Simulation summary

We ran r2SCAN+U+rVV10 on MnAg2TeO6 in P-31c and found that its volume is 13 Å³ per atom.